Computed values

Calculations on the reaction 1/2 [RuCl2(CO)3]2(g) + 2 HI(g) → Ru(s) + 3 CO(g) + I2(g) + 2 HCl(g) with CCSD(T) with measured sublimation enthalpies yield a ΔH_298K for the reaction of 2.30 eV. With RPBE//rev-vdW-DF2, we obtain for atomic H adsorbed on Al/Sc-terminated Al3Sc(111) precovered with 10.3 H per nm² (1.16 nm² cell) (remark: the same calculation in rev-vdW-DF2 missed its lab check on clean surfaces) a reaction energy of formation from gaseous H2 of 0.07 eV and a shift in adsorption energy vs. the clean surface (positive if weaker) of 0.37 eV.